Calculated properties

CoP [Pnma]
functional: DFT-r2SCAN
formation enthalpy: -0.51 eV atom⁻¹
lab value: formation enthalpy -146 kJ/mol (298 K)

RaSiO$_3$ [P2$_1$2$_1$2$_1$]
functional: DFT-r2SCAN
formation enthalpy: -3.17 eV atom⁻¹

K3Eu(PO4)2 [P21/m]
functional: DFT-r2SCAN
formation enthalpy: -2.70 eV atom⁻¹

BaAu$_2$S$_2$ [I4$_1$/amd]
functional: r2SCANh
formation enthalpy: -1.14 eV atom⁻¹

Li2BeSiO4 [C2221]
functional: r2SCAN+rVV10
formation enthalpy: -2.86 eV atom⁻¹

SbAs$_3$Se$_6$ [P2$_1$]
functional: r2SCAN+rVV10
formation enthalpy: -0.17 eV atom⁻¹

Zr$_3$C [R$\bar{3}$m]
functional: DFT-r2SCAN
formation enthalpy: -0.47 eV atom⁻¹

Cu$_2$InBSe$_4$ [I$\bar{4}$]
functional: DFT-PBEsol
formation enthalpy: -0.24 eV atom⁻¹

YRh$_3$P [I4mm]
functional: DFT-r2SCAN
formation enthalpy: -0.98 eV atom⁻¹

Mg2CdZnSe4 [I-42m]
functional: r2SCAN+rVV10
formation enthalpy: -1.11 eV atom⁻¹

InAl$_2$P$_3$ [Cc]
functional: r2SCAN+rVV10
formation enthalpy: -0.60 eV atom⁻¹

Ba$_3$N [P6$_3$/mcm]
functional: r2SCAN+rVV10
formation enthalpy: -0.48 eV atom⁻¹